First-principles data

At the r²SCAN level, rhombohedral lanthanum palladium phosphide (La2Pd6P) [R-3m] shows a mean atoms-in-molecules (AIM) charge on La of 1.59 e, a mean atoms-in-molecules (AIM) charge on Pd of -0.47 e and a mean atoms-in-molecules (AIM) charge on P of -0.34 e.

According to r²SCAN, tetragonal Mg-W-Ir compound MgWIr2 [P4/mmm] has a density of states at the Fermi level with spin-orbit coupling of 0.48 per eV per atom and a SOC-corrected cohesive energy of 5.88 eV/atom.

According to r²SCAN, Ca2ZnRhO5 [Cmc21] has a mean Bader basin volume V_Bader of Ca of 11.2 Å³, a mean Bader basin volume V_Bader of Zn of 9.5 Å³, a mean Bader basin volume V_Bader of Rh of 11.3 Å³ and a mean Bader basin volume V_Bader of O of 12.1 Å³.

According to r²SCAN, monoclinic Ba(O2)F [Cm] has a depth of the opposite-spin VBM below the overall VBM of 0.53 eV and an opposite-spin conduction band edge above the CBM of 4.32 eV.

According to r²SCAN, tetragonal InGeSbO6 [P4_2nm] has a formation energy from the elements of -1.7 eV/atom.

According to r2SCAN+rVV10, monoclinic cesium sodium zinc sulfide (CsNaZnS2) [C2/c] has an effective mass of electrons of 0.29 m₀.

According to r²SCAN, Sr2CuSn6 [Amm2] has a resistivity × MFP, worst axis of 133 ×10⁻¹⁶ Ω m².

At the r2SCAN+rVV10 shifted to the HSE06 gap level, tetragonal Ba4P2Se [I4_1/amd] shows a calculated energy difference ΔE (absorption onset minus band gap) of 0.44 eV, a photon energy at which the direct absorption coefficient reaches 10 μm⁻¹ of 2.23 eV, a direct optical absorption coefficient α at λ = 589 nm of 8.1 per μm and a maximum theoretical PV efficiency for a 0.5-micrometer-thick absorber (direct absorption only) of 19.0 %.